DFT results

diamond-cubic Ge (Fd-3m), S on Ge's site next to a vacancy of Ge, at the measured lattice, charge +1, spin 1/2, about Cs symmetry, nucleus: S with 3 Ge at 2.41 Å, part of the defect, 3.95 Å from the atom with the most spin; HSE06 (remark: probably depends on the cell's size; sensitive to the k-mesh); e²Qq/h of ³³S 22.2 MHz; EFG asymmetry parameter η 0.01; spin density integrated over the atom's Voronoi cell 0.005 electrons; atomic p spin population ρp (PAW sphere) 0.001 electrons
β-Ga2O3 (C2/m, #12), S dopant on an O site, charge +1, spin 1/2, on the O site with 3 Ga at a mean 1.91 Å, about C1 symmetry, nucleus: S with 3 Ga at 2.22 to 2.46 Å and 1 O at 2.54 Å, part of the defect and with the most spin; HSE06 (remark: this charge is never the stable one); e²Qq/h of ³³S -32.0 MHz; EFG asymmetry parameter η 0.35; spin density integrated over the atom's Voronoi cell 0.564 electrons; Ns↑ − Ns↓ in the atom's PAW sphere 0.021 electrons; atomic p spin population ρp (PAW sphere) 0.367 electrons; atomic d spin population ρd (PAW sphere) 0.001 electrons
zinc-blende SiGe, S dopant on a Si site, an ordered alloy, charge +1, spin 1/2, about Td symmetry, nucleus: S with 4 Ge at 2.51 Å, part of the defect, 2.51 Å from the atom with the most spin; r²SCAN on HSE06 geometries; e²Qq/h of ³³S 0.00 MHz; spin density integrated over the atom's Voronoi cell 0.047 electrons
GaAs, S dopant on an As site adjacent to antisite Ga on the As sublattice, charge +1, spin 1, about Cs symmetry, nucleus: S with 4 Ga at 2.44 to 2.50 Å, part of the defect, 4.03 Å from the atom with the most spin; DD-PBE0 on HSE06 geometries (remark: the ground state is unsure); e²Qq/h of ³³S 3.39 MHz; spin density integrated over the atom's Voronoi cell 0.004 electrons
ZnO, O vacancy adjacent to a S dopant on an O site, charge +1, spin 1/2, about Cs symmetry, nucleus: S with 4 Zn at 2.24 to 2.30 Å, part of the defect, 2.24 Å from the atom with the most spin; DD-PBE0 on HSE06 geometries (remark: this charge is never the stable one); e²Qq/h of ³³S -5.85 MHz; spin density integrated over the atom's Voronoi cell 0.047 electrons
HfZrO4 (Pc, #7), S dopant on an O site, polar orthorhombic phase, Hf and Zr in alternate (001) planes, charge -1, spin 1/2, on the O site with 1 Hf and 2 Zr at a mean 2.11 Å, about C1 symmetry, nucleus: S with 2 Zr at 2.37 to 2.41 Å, 2 Hf at 2.47 to 3.00 Å and 2 O at 2.62 to 2.72 Å, part of the defect, 2.37 Å from the atom with the most spin; PBEsol on HSE06 geometries; e²Qq/h of ³³S -7.38 MHz; spin density integrated over the atom's Voronoi cell 0.012 electrons
C (Fd-3m, #227), substitutional Si adjacent to substitutional S, charge -1, spin 1/2, about Cs symmetry, nucleus: S with 3 C at 1.72 to 1.97 Å and 1 Si at 1.93 Å, part of the defect, 1.97 Å from the atom with the most spin; DD-PBE0 on HSE06 geometries; e²Qq/h of ³³S -20.1 MHz; spin density integrated over the atom's Voronoi cell 0.242 electrons
quartz (SiO2) (P3221, #154), Zr dopant on a Si site adjacent to a S dopant on an O site, charge +1, spin 1/2, about C1 symmetry, nucleus: S with 1 Si at 2.13 Å and 1 Zr at 2.75 Å, part of the defect and with the most spin; DD-PBE0 on HSE06 geometries; e²Qq/h of ³³S -40.6 MHz; spin density integrated over the atom's Voronoi cell 0.893 electrons
baddeleyite-type HfO2, W dopant on a Hf site adjacent to a S dopant on an O site, charge -1, spin 3/2, on the O site with 3 Hf at a mean 2.08 Å, about C1 symmetry, nucleus: S with 1 W at 2.29 Å and 2 Hf at 2.40 to 2.49 Å, part of the defect, 2.29 Å from the atom with the most spin; r²SCAN on HSE06 geometries; e²Qq/h of ³³S -4.42 MHz; spin density integrated over the atom's Voronoi cell 0.084 electrons
wurtzite AlN (P63mc), Ge on Al's site next to S on N's site, charge -1, spin 1/2, about Cs symmetry, nucleus: S with 3 Al at 2.18 to 2.20 Å and 1 Ge at 2.52 Å, part of the defect, 2.52 Å from the atom with the most spin; PBEsol on HSE06 geometries (remark: the sign means little, as η is near 1); e²Qq/h of ³³S 0.44 MHz
4H-SiC (P63mc, #186), vanadium dopant on a Si site adjacent to a S dopant on a C site, 4H polytype, charge +2, spin 1/2, on the quasi-cubic site of C and the quasi-cubic site of Si, about Cs symmetry, nucleus: S with 3 Si at 2.19 to 2.20 Å and 1 V at 2.38 Å, part of the defect, 2.38 Å from the atom with the most spin; r²SCAN on HSE06 geometries; e²Qq/h of ³³S 4.30 MHz; spin density integrated over the atom's Voronoi cell 0.007 electrons